Crystal	Space group	System	Functional	Result
Al₆Au₃Co (11-20)	P3m1	thickness t = 4.2 Å	GGA-PBEsol	surface energy 1.26 J/m2
ZnNi₂Co (11-20)	R-3m	thickness t = 6.3 Å	GGA-PBEsol	density of states within about 0.2 eV of the Fermi level 1.085 states/eV per atom; spin polarisation near the Fermi level -61.91 %; largest spin moment on one atom 1.887 μB
Ru2Al3	I4/mmm	Au substituting for Al (next to 6 Al and 8 Ru), 1 in 15	GGA-PBEsol	substitution energy 2.23 eV
SrRa₂Po₃ (10-10)	P-3m1	thickness t = 17.4 Å	HSE	theoretical band gap 1.34 eV
AuMnSe₄	P2/m	Br_{Se} (next to 2 Au and 1 Mn), 12.5% Br-doped	GGA-PBEsol	density of states within about 0.4 eV of the Fermi level 0.450 states/eV per atom; spin polarisation near the Fermi level -27.85 %; net spin moment of the cell 3.705 μB; largest spin moment on one atom 2.374 μB
Ca2RuNiGe2	P-4m2	neutral Ge-on-Ru antisite, 24-atom cell	HSE	density of states within about 0.4 eV of the Fermi level 0.388 states/eV per atom
NbPd8	I4/mmm	(100) surface, 12.4 Å film	HSE	work function 4.70 eV
NpLi₂Na₂O₅	Cm	-	PBEsol+U	net magnetic moment 0.10 μB/atom